DFT results

DFT-r2SCAN predicts that magnesium atom replacing aluminum at the Σ3 [1-10](112) symmetric tilt grain boundary in RuAl of CsCl type (on the Al site under the strongest compression, 1 solute/0.87 nm²) (remark: not checked against measurements; the host has moments that may be an artifact) has a solute segregation energy, referenced to a substitutional site in bulk RuAl (negative values favour segregation) of -0.13 eV.